DFT results

Formula & System & Functional & Remark & Result \\
\hline
Ni(CO)4* → Ni(CO)3* + CO* step on a mixed Al/Ni-terminated NiAl(110) slab carrying 2.1 co-adsorbed CH3CH(CH2)CH3 per nm² & surface cell area 0.94 nm² & harmonic transition-state theory on optB88-vdW//rev-vdW-DF2 & the same calculation in rev-vdW-DF2 missed its lab check on clean surfaces' barriers; no saddle, as the path falls straight to the products; may be too fast, as any rise to the separated fragments isn't counted & log10 of the reactive sticking coefficient at 300 °C, neglecting site blocking by the layer 0.0 \\
reaction Rh(cod)(Cp)* → Rh(cyclo[CCH2CH2CHCHCH2CH2CH])(Cp)* + H* on Rh(211) precovered with 11.2 H per nm² & 1.78 nm² cell, cod: 1,5-cyclooctadiene & harmonic transition-state theory on r2SCAN+rVV10//rev-vdW-DF2 & the same calculation in rev-vdW-DF2 missed its lab check on clean surfaces' barriers; the barrier may be too high, as the path starts above the reactants' lowest state; the slab's lower magnetic state isn't used; may be too fast, as any rise to the separated fragments isn't counted & log10 of the reactive sticking coefficient at 300 °C, neglecting site blocking by the layer 0.0 \\
the reaction SiCl4* → SiCl3* + Cl* on Si-terminated MnP-type RhSi(011) (axes b < a < c) precovered with 10.1 F per nm² & 1.58 nm² cell & harmonic transition-state theory on optB88-vdW//rev-vdW-DF2 & the same calculation in rev-vdW-DF2 missed its lab check on clean surfaces' barriers; the layer has a lower arrangement that the search missed; the saddle has no imaginary mode on a rigid slab; the surface itself rearranges; counts from the reactant's rearranged layer; the top may be too high, as its layer is in a higher form than the reactant's; may include a further rebuilding of the surface; the saddle is mainly another motion than the bond's breaking; may be too fast, as any rise to the separated fragments isn't counted & log10 of the reactive sticking coefficient at 300 °C, neglecting site blocking by the layer -16.6 \\
dissociation of adsorbed CH3OH into adsorbed CH3O and H on Mo(321) with 2.4 preadsorbed Cp ligands per nm² & surface cell area 1.67 nm² & harmonic transition-state theory on optB88-vdW//rev-vdW-DF2 & the same calculation in rev-vdW-DF2 missed its lab check on clean surfaces' barriers; the layer has a lower arrangement that the search missed; any barrier to entering the layer is left out & log10 of the reactive sticking coefficient at 300 °C, neglecting site blocking by the layer 0.0 \\
CH3OH* → CH2OH* + H* step on the (0001) facet of Ru precovered with 1.3 hfac per nm² & 1.59 nm² cell, hfac: hexafluoroacetylacetonate & harmonic transition-state theory on optB88-vdW//rev-vdW-DF2 & the same calculation in rev-vdW-DF2 missed its lab check on clean surfaces' barriers; any barrier to entering the layer is left out & log10 of the reactive sticking coefficient at 300 °C, neglecting site blocking by the layer -1.0 \\
reaction AlH3(N(CH3)3)* → AlH3* + N(CH3)3* on Ir(111) precovered with 6.8 Cl per nm² & surface cell area 1.03 nm² & harmonic transition-state theory on r2SCAN+rVV10//rev-vdW-DF2 & the same calculation in rev-vdW-DF2 missed its lab check on clean surfaces' barriers; only an estimate, as no saddle converged; may be too fast, as any rise to the separated fragments isn't counted & log10 of the reactive sticking coefficient at 300 °C, neglecting site blocking by the layer 0.0 \\
decomposition of AlI3* to AlI2* + I* over Al/Ir-terminated IrAl(110) in the presence of coadsorbed PF3 (2.9 nm⁻²) & surface cell area 1.02 nm² & harmonic transition-state theory on rev-vdW-DF2 & this method missed its lab check on clean surfaces' barriers; the saddle has no imaginary mode on a rigid slab; the layer rearranges into a higher form than its reference, and a lower one may exist; may be too fast, as any rise to the separated fragments isn't counted & log10 of the reactive sticking coefficient at 300 °C, neglecting site blocking by the layer 0.0 \\
reaction Ni(CH2CHCH2)(Cp)* → Ni(cyclo[CCHCHCHCH])(CH2CHCH2)* + H* on Ni/Si-terminated NiSi(111) precovered with 2.6 N(CH3)2 per nm² & surface cell area 1.16 nm² & harmonic transition-state theory on optB88-vdW//rev-vdW-DF2 & the same calculation in rev-vdW-DF2 missed its lab check on clean surfaces' barriers; the barrier may be too high, as the path starts above the reactants' lowest state; the layer rearranges into a higher form than its reference, and a lower one may exist; any barrier to entering the layer is left out; may be too fast, as any rise to the separated fragments isn't counted & log10 of the reactive sticking coefficient at 300 °C, neglecting site blocking by the layer -3.3 \\
reaction Pt(CH3)2(CO)2* → Pt(CH3)(CO)2* + CH3* on Si-terminated PtSi(011) (axes b < a < c) precovered with 17.7 Pt per nm² & surface cell area 1.58 nm² & harmonic transition-state theory on r2SCAN+rVV10//rev-vdW-DF2 & the same calculation in rev-vdW-DF2 missed its lab check on clean surfaces' barriers; may be too fast, as any rise to the separated fragments isn't counted & log10 of the reaction probability per incident gas molecule at 300 °C 0.0 \\